Crystal	Space group	Case	Functional	Result
Ga2SSeTe	Cc	(010) surface, 6.9 Å film	sX-LDA	theoretical lowest direct band-gap energy E_dir 1.553 eV
Cl₂K	C2/m, No. 12	(010) facet, slab thickness = 10.8 Å	HSE	theoretical lowest direct band-gap energy E_dir 3.441 eV
Al₂B₂P₃Sb	R3m, No. 160	(112̄0) facet, slab thickness = 7.3 Å	GGA-PBEsol	theoretical lowest direct band-gap energy E_dir 0.795 eV
Ba₂S₃Sr	Immm, No. 71	-	HSEsol+SOC	theoretical lowest direct band-gap energy E_dir 3.194 eV; hole eff. mass (directional harmonic avg.) 0.556 m0